Within DFT (r2SCAN), an O atom (bonded to 2 In, 1 Ga and 1 Zn; 3.05 Å from the defect) at an O vacancy holding one H (charge -1; as H on metal; the missing O was bonded to 2 Ga and 1 Zn; nearest metals Ga at 1.5 Å, Ga at 1.5 Å, Zn at 2.0 Å, Zn at 3.8 Å and In at 3.8 Å) in InGaZnO$_{4}$ with an amorphous structure (remark: such values missed their lab check; a learned potential made the glass; metals trap two of the electrons, and in HSE06 such forms are almost never as stable as charge +1) is found to have a C_Q (e²qQ/h) of ¹⁷O of 2.59 MHz and a quadrupole asymmetry parameter η of 0.83.